Crystal	Symmetry	Case	Functional	Result
Pd8Ag	I4/mmm	+3.6% biaxial strain in the (001) plane	SevenNet-l3i5 (machine-learned potential)	energy relative to the unstrained cell 11.75 meV/atom; mean in-plane stress, positive in tension 2.898 GPa
CaK2Se2	P-3m1	+0.8% biaxial strain in the (10-10) plane	PET-OMat-S (machine-learned potential)	energy relative to the unstrained cell 0.384 meV/atom; mean in-plane stress, positive in tension 0.222 GPa
CuAl2-type FeGe₂	-	uniaxial [100] strain of +1%	MACE-MPA-0 (machine-learned potential)	energy relative to the unstrained cell 0.735 meV/atom; uniaxial stress, positive in tension 1.605 GPa
PtCo3	Pm-3m	-2.4% biaxial strain in the (110) plane	PET-OMat-S (machine-learned potential)	energy relative to the unstrained cell 24.76 meV/atom; mean in-plane stress, positive in tension -15.52 GPa
Co₂NiCu	P2₁/m, no. 11	uniaxial [100] strain of -1.5%	EAM (force field)	energy relative to the unstrained cell 1.538 meV/atom; uniaxial stress, positive in tension -2.902 GPa
CaAg₂GeS₄	I4̄2m, no. 121	uniaxial [001] strain of -0.5%	PET-MAD-S 1.6 (machine-learned potential)	energy relative to the unstrained cell 0.094 meV/atom; uniaxial stress, positive in tension -0.284 GPa
Cs₃RhF₆	C2/m, no. 12	uniaxial [010] strain of +1%	SevenNet-0 (machine-learned potential)	energy relative to the unstrained cell 0.119 meV/atom; uniaxial stress, positive in tension 0.171 GPa
HfCrRuAl	F-43m	+2.4% biaxial strain in the (111) plane	SevenNet-0 (machine-learned potential)	energy relative to the unstrained cell 11.81 meV/atom; mean in-plane stress, positive in tension 5.243 GPa
YSc6InN8	C2/m	+1% biaxial strain in the (001) plane	SevenNet-0 (machine-learned potential)	energy relative to the unstrained cell 2.622 meV/atom; mean in-plane stress, positive in tension 3.431 GPa
Co₂PtNi₃	P3m1, no. 156	biaxial ε_∥ = -1.2%, (0001) plane	EAM (force field)	energy relative to the unstrained cell 3.617 meV/atom; mean in-plane stress, positive in tension -4.287 GPa
Ti₆ZnGa	Pm3̄, no. 200	+4.5% (001) biaxial strain, out-of-plane dimension fixed	PET-OMat-S (machine-learned potential)	energy relative to the unstrained cell 51.16 meV/atom; mean in-plane stress, positive in tension 9.957 GPa
AuCl₃	P2₁/c, no. 14	+1% (001) biaxial strain, out-of-plane dimension fixed	r²SCAN+D3(BJ)	energy relative to the unstrained cell 0.078 meV/atom; mean in-plane stress, positive in tension 0.271 GPa